DFT results

compound & symmetry & system & method & result \\
\hline
TiVN2 & P4/mmm & - & GFN1-xTB (tight binding) & compression modulus 208 GPa \\
TiMoAuAl & Pmmm & neutral He interstitial (He_{i}), 32-atom cell, chemical potentials of the pure elements & DFT-PBEsol & energy of formation 4.14 eV \\
ordered PtSe1.2Te0.8 & P3m1 & Se-site S (S_{Se}) (site 4 of 6), substituted fraction x = 1/18 & r²SCAN+D3(BJ) & energy of substitution 0.04 eV \\
Pt2Sn5 & R-3m & - & DFT-PBEsol & formation energy -0.37 eV per atom \\